First-principles data

Compound	System	Theory	Remark	Infrared intensity (per cell, field normal to the surface) [km/mol]
α-cristobalite SiO2(101) surface with 4.9 single silanol groups per nm²	band of the O-H stretch of weakly hydrogen-bonded OH bonded to Si (the higher in wavenumber of 2 such; one mode per cell) at the reacting site before the step O-H* + Ir(MeCp)(chd) → O-Ir(chd)* + MeCpH (chd = 1,3-cyclohexadiene), cell covering 1.6 square nanometres	rev-vdW-DF2	not checked against measurements	2.8